Simulation summary

Q: What does r2SCAN give for a (0001)-oriented CaHf3Pt3CuSn3Sb surface (space group R3m, rhombohedral) (remark: may be polar)?
A: The surface formation energy is 1.1 J/m2.

Task: estimate the r2SCAN result for a (210)-oriented K2IrVO6 surface (space group Fm-3m, cubic).
Answer: surface formation energy 0.6 J/m2

Task: estimate the r²SCAN+rVV10 result for a (001)-oriented K5InSe4 surface (space group P21/m, monoclinic).
Answer: surface formation energy 0.3 J/m2

Q: What does r²SCAN+rVV10 give for a (100)-oriented CuHg2GaTe4 surface (space group Pmn21, orthorhombic) (remark: perhaps lowered by a distortion)?
A: The surface formation energy is 0.3 J/m2.

Q: What does r2SCAN give for the (001) surface of Al2SnSe (space group I-42d)?
A: The surface formation energy is 0.7 J/m2.

Task: estimate the r2SCAN result for a (321)-oriented Sr2C3 surface (space group I-43d, cubic) (remark: perhaps lowered by a distortion).
Answer: surface formation energy 0.7 J/m2

Q: What does r2SCAN give for the (101) surface of Pt2Si (space group I4/mmm)?
A: The surface formation energy is 1.4 J/m2.

Q: What does r²SCAN+rVV10 give for a (10-10)-oriented AlS3O9Cl3 surface (space group P-3, trigonal)?
A: The surface formation energy is 0.1 J/m2.

Q: What does r2SCAN give for a (001)-oriented Ti3NbC4 surface (space group I4/mmm, tetragonal)?
A: The surface formation energy is 1.7 J/m2.

Task: estimate the r2SCAN result for a (110)-oriented CaY2Au6 surface (space group I4/mmm, tetragonal).
Answer: surface formation energy 0.9 J/m2

Task: estimate the r2SCAN result for a (11-23)-oriented Mg9Si5 surface (space group P63/m, hexagonal).
Answer: surface formation energy 0.9 J/m2

Task: estimate the r2SCAN result for a (0001)-oriented LiMgScTeSe2 surface (space group R3m, rhombohedral).
Answer: surface formation energy 0.3 J/m2

Task: estimate the r2SCAN result for a (110)-oriented MgB2O4 surface (space group I-4, tetragonal) (remark: may be polar).
Answer: surface formation energy 1.9 J/m2

Q: What does r2SCAN give for the (10-11) surface of PON (space group R32)?
A: The surface formation energy is 1.0 J/m2.

Q: What does r2SCAN give for the (103) surface of Sr3W2O7 (space group I4/mmm) (remark: perhaps lowered by a distortion)?
A: The surface formation energy is 1.1 J/m2.

Q: What does r2SCAN give for a (310)-oriented MgAlSiAs3 surface (space group C2221, orthorhombic)?
A: The surface formation energy is 0.8 J/m2.